Computed values

We ran PET-OMat-S (machine-learned potential) on lead replacing bismuth (PbBi) in tetragonal Pd$_6$CuBi in P4/mmm, No. 123 (substituted fraction x = 1/4) and found that its substitution energy is 0.08 eV.
When a neutral Ti-on-Ga antisite in Ti2Ru3Ga in P-3m1 (36-atom cell) is calculated with SOGGA, the density of states within about 0.4 eV of the Fermi level is 0.528 states/eV per atom.
We ran DFT (PBEsol) on Na substituting for Ca (site 1 of 2) in Ca8AuBi5 in I-4 (12.5% Na) and found that its computed widest gap near the Fermi level is 0.289 eV and its computed gap between filled and empty levels is 0.000 eV.
When a (0001)-oriented surface of hexagonal PdCu$_3$Ga$_3$ in P6$_3$/m, No. 176 (slab thickness = 10.4 Å) is calculated with PET-OMAD-S (machine-learned potential), the surface energy is 1.01 J/m².